Simulation summary

compound & space group & system & method & result \\
\hline
copper iron selenide (CuFeSe₂) & P-42m & - & DFT-r2SCAN & theoretical minimum direct band gap 0.86 eV \\
potassium iron oxide (K₃FeO₂) & P4₁2₁2 & - & DFT-r2SCAN & enthalpy of formation -1.24 eV atom⁻¹ \\
copper chromium vanadium oxide (CuCrVO₅) & C2/c & - & DFT-r2SCAN & cell volume per atom 11.4 Å³/atom \\
Rb₃(SO₄)F & P-43m & - & DFT-r2SCAN & mass density 3.45 g/cm³; energy relative to competing phases 34 meV per atom; energy of cohesion 4.13 eV atom⁻¹ \\
aluminum iridium sulfide (AlIrS₃) & R3c & - & DFT-r2SCAN & enthalpy of formation -0.84 eV atom⁻¹ \\
BiSb & R3m & orbitals: Bi Sb & r2SCAN+D4 & E_exf 23.9 meV/Å²; Bi s-orbital character of the VBM in the freestanding monolayer 0.0 %; Bi p contribution to the monolayer valence band maximum 45 %; Sb s-orbital character of the VBM in the freestanding monolayer 0.0 %; Sb p contribution to the monolayer valence band maximum 53 %; Bi s contribution to the monolayer conduction band minimum 3 % \\
Sb₂OCl₈ & P-1 & - & r2SCAN+D4 & enthalpy of formation -0.85 eV atom⁻¹ \\
NiFeO(PO₄) & C2/c & - & r2SCAN+U & net magnetization 0.00 Bohr magnetons per atom \\
CeCo2Ni2Si & Cccm & - & DFT-r2SCAN & mass density 8.22 g/cm³; energy relative to competing phases 57 meV per atom; energy of cohesion 4.95 eV atom⁻¹; density of states at the Fermi level 0.78 per eV per atom \\
barium yttrium copper sulfide (BaYCuS₃) & Cmcm & - & DFT-PBE & enthalpy of formation -1.75 eV atom⁻¹ \\
potassium rhodium antimonide (KRh₂Sb₂) & I4/mmm & spin-unpolarized & DFT-r2SCAN & cell volume per atom 25.2 Å³/atom \\
beryllium manganese sulfide (BeMn₄S₅) & P3m1 & - & DFT-r2SCAN & enthalpy of formation -1.08 eV atom⁻¹ \\
Cs₂Al₂O(PO₄)₂ & P-1 & - & DFT-HSE06 & theoretical band gap 6.80 eV \\
lithium technetium oxide (Li₂TcO₃) & C2/m & - & DFT-r2SCAN & cell volume per atom 8.7 Å³/atom \\
potassium silver copper fluoride (K₂AgCuF₆) & R3 & - & DFT-HSE06 & theoretical band gap 2.39 eV \\
RhNbO4 & I41md & - & DD-r2SCANH with spin-orbit coupling & theoretical band gap 2.28 eV \\